Q: What does LDA give for Ge3 H3 S6 Sc1 (R3m, rhombohedral)?
A: The calculated E_g^dir is 1.143 eV.

Task: estimate the WC result for Br1 O4 Y3 (P4/mmm, tetragonal).
Answer: calculated E_g^dir 2.244 eV

Q: What does LC-ωPBE give for bcc SF6 (Im-3m, cubic) (under 4 GPa)?
A: The calculated E_g^dir is 15.44 eV.

Q: What does HSE06 give for Ge1 Li1 Nb1 Ru1 (F-43m, cubic) (same cell size and shape as LiNbRuSi)?
A: The calculated E_g^dir is 2.009 eV.